With ωB97X-D3(BJ), we obtain for gaseous WOCl4(thf)⁻ (doublet, anion of: tetrachlorooxo(tetrahydrofuran)tungsten) a shortest distance from the central tungsten atom to a ligand oxygen atom of 1.672 angstrom, a max. central atom-ligand distance d(W-O) of 2.416 angstrom, a center-to-ligand W-Cl separation of 2.384 angstrom, a θ_min(Cl–W–Cl) of 88 °, a largest Cl–W–Cl bond angle of 161 ° and a minimum bond angle θ(Cl–W–O) of 80 °.